Computed values

1. BiAlO3 [R-3]: r2SCAN+rVV10 elastic shear modulus 37 GPa, Young's modulus 88 GPa
2. Cl3O3TlY2 [No. 164]: r2SCAN+rVV10 mean atomic volume 19.1 Å³/atom
3. cubic CsLiMoO4: r2SCAN0 formation energy -2.28 eV/atom
4. Th2SeS3 [Pmn21]: rev-vdW-DF2 formation energy -2.07 eV/atom